DFT results

compound, space group, case, observed, functional, remark, result
ordered Mg0.5Cd0.25Hg0.25Te, "I-4, #82", -, -, DFT (PBEsol), -, average electron effective mass 0.11 m₀
Zr2CoSi2, "C2/m, #12", -, -, r2SCAN meta-GGA, -, "lattice constant a 9.917 angstrom; cell parameter along the b axis 3.870 angstrom; lattice parameter c 9.440 angstrom; mass per unit volume 6.217 g/cm³; avg. NN distance r_NN 2.464 angstrom; ∠(a, c) of the conventional cell 118.7 °"
ordered Cd0.75Hg0.25TlCl, "I-42m, #121", +1.2% biaxial strain in the (001) plane, -, r2SCAN meta-GGA, -, perpendicular strain ε_⊥ along the (001) normal -1.011 %
HgSe, R3m, on the lattice of CdSe, unstrained HgSe (F-43m): band gap = 0.0 eV (zero-gap material), HSE06 hybrid DFT, -, theoretical energy gap 0.00 eV
NiCu3Ag2, "P-3m1, #164", -1% uniaxial strain along [0001], -, OFR2, -, volume 13.1 Å³/atom
In2Ga6Se7S, P3m1, -, -, HSE06+D3(BJ), -, theoretical energy gap 1.56 eV
YScGe, "P4/nmm, #129", -, -, vdW-DF-cx, -, density of states within about 0.2 eV of the Fermi energy 1.026 states/eV per atom
KLi2VO4, "I-42m, #121", -, -, BLYP, -, theoretical min. direct gap 3.762 eV
In2SbBi, "I-42d, #122", -, -, HSE06 hybrid DFT, doubtful: it includes the strain energy of another functional's geometry, heat of formation -0.15 eV per atom
Cu3PtCd8, "Pm-3m, #221", -, -, r2SCAN meta-GGA, -, mass per unit volume 8.698 g/cm³; avg. NN distance r_NN 2.703 angstrom; lattice constant a 6.260 angstrom; mean interatomic distance between platinum and its 8 nearest neighbouring atoms 2.746 angstrom; mean interatomic distance between copper and its 8 nearest neighbouring atoms 2.699 angstrom
EuB2, I4/mmm, on the lattice of EuC2, -, PET-OMat-S (machine-learned potential), without LO-TO splitting, top zone-centre optical mode 1093 cm⁻¹
NaHgPS4, "I-4, #82", -, -, r2SCAN meta-GGA, -, heat of formation -0.57 eV per atom
ordered In0.25Ga0.25Al0.5P, "I-4, #82", -, -, PET-MAD-S 1.6 (machine-learned potential), -, mean phonon thermal conductivity κ_ph at a temperature of 300 K 26.25 W m⁻¹ K⁻¹; phonon thermal conductivity perpendicular to the c-axis at 300 K 27.61 W m⁻¹ K⁻¹; c-axis component of the lattice thermal conductivity tensor at 300 K 23.54 W m⁻¹ K⁻¹; lattice thermal conductivity (κ_xx + κ_yy + κ_zz)/3 at 300 K with one isotope per element 26.52 W m⁻¹ K⁻¹
ordered Sc0.75Al0.25N, "I4/mmm, #139", -, -, HSE06 hybrid DFT, -, lattice constant a 4.429 angstrom; lattice parameter c 8.724 angstrom; mass per unit volume 4.229 g/cm³; avg. NN distance r_NN 2.149 angstrom; minimum distance from Sc to its nearest neighbors 2.181 angstrom; largest Sc–ligand distance in the first coordination shell 2.277 angstrom
SrInO6I, "P312, #149", -, -, GAM, -, bulk modulus 82 GPa
Pt4Au, R-3m, -, -, EAM (force field), -, volume 15.5 Å³/atom
SrCdCu4O6, Pmm2, "+3.6% biaxial strain in the (001) plane, other dimensions held", -, DFT (PBEsol), -, density of states within about 0.4 eV of the Fermi energy 0.319 states/eV per atom; average in-plane stress (σ_xx + σ_yy)/2 (tensile > 0) 9.826 GPa
Sr2Bi2O7, "Imma, #74", -, -, HSE06 hybrid DFT, -, heat of formation -1.67 eV per atom
V3Se, "Pm-3n, #223", -, -, HSE03, -, volume 12.7 Å³/atom
K2Na3H5, C2/m, -, -, DFT (PBEsol), -, volume 17.0 Å³/atom
Ta2Al, "I4/mmm, #139", -, "Ta2Al (P42/mnm): formation enthalpy = -34.2 kJ/mol (298 K, Knudsen effusion mass spectrometry)", RPA@r2SCAN, -, heat of formation -0.13 eV per atom
ZrMoSe3Te, P3m1, -, -, rVV10, -, theoretical energy gap 0.00 eV
HfTa2VC2, "Pm, #6", on the lattice of TiTa2VC2, -, r2SCAN meta-GGA, -, electron-phonon coupling constant λ 0.191; electron MFP at 300 K 11.85 nm
ordered Ga0.5Al0.5As, "P2/m, #10", on the lattice of GaAlP2, -, r2SCAN meta-GGA, -, theoretical energy gap 0.19 eV